Calculated properties

the (11-1) Na4CuTeO6 surface [P2/c, no. 13] was studied in r²SCAN, where its surface energy equals 0.74 J m-2.